When LaSO3Cl (P21/m) is calculated with r2SCAN, the volumetric mass density is 3.102 g/cm³, the mean nearest-neighbor separation is 1.887 Å, the lattice parameter a is 5.653 Å, the b lattice parameter is 7.241 Å, the lattice constant c is 6.671 Å and the angle β between the conventional lattice vectors a and c is 93.90 degrees.